According to GGA-PBEsol, Al2C3N6 in R-3c has a V/N of 10.7 Å^3/atom.
At the LAK level, Lu3InS in Pm-3m (on the lattice of Sc3InS) shows a DOS near E_F (about ±0.2 eV) of 0.385 states/eV per atom.
At the GGA-PBEsol level, Mg2Zn2SeS3 in C2 shows a static ε_r of 8.0.
At the r²SCAN+D3(BJ) level, SbAsTe2Se in Cm shows an E_form of -0.09 eV atom⁻¹.
According to HSE, NiRuCoAl in Pmmm (remark: doubtful) has an E_form of -0.51 eV atom⁻¹.
At the HSE level, Mo3N in P-6m2 shows a lowest zone-centre optic mode frequency (negative when imaginary) of -72.80 cm^-1.
At the r²SCAN+SOC level, Au3PdSc2 in P4mm shows a DOS near E_F (about ±0.2 eV) of 0.441 states/eV per atom.
According to HSE, Ti2MoPd3Ge3 in Amm2 has a V/N of 15.3 Å^3/atom.